Calculations on a neutral Mg vacancy in Mg3BN3 (P63/m) (28-atom cell) with mBJ yield a calculated widest gap near the Fermi level of 3.028 eV and a calculated gap between filled and empty levels of 3.028 eV.
With HSE06, we obtain for a substitutional Au impurity at the Zn site in Ga2 S1 Se3 Zn1 (P1) (1-in-5 replacement) (remark: doubtful: a missing or small moment may come from starting with too little spin, or none) a calculated widest gap near the Fermi level of 2.084 eV and a calculated gap between filled and empty levels of 0.000 eV.
Calculations on F6 Sr1 Zn2 (C2/m) with BEEF-vdW yield a calculated widest gap near the Fermi level of 4.702 eV and a calculated gap between filled and empty levels of 4.702 eV.
With r2SCAN+D3(BJ), we obtain for a substitutional I impurity at the S site (site 4 of 4) in 8H-ZnS (doped with 12.5% iodine) a calculated widest gap near the Fermi level of 1.002 eV and a calculated gap between filled and empty levels of 0.000 eV. Experiment gives undoped ZnS (8H, P63mc) a band gap of 3.83 eV.